crystal	space group	method	convex hull distance ΔE_hull [meV atom⁻¹]
MgIn5	P4/mmm	r²SCAN	27
Rb3Cu2MgCl9	P-3m1	r²SCAN	42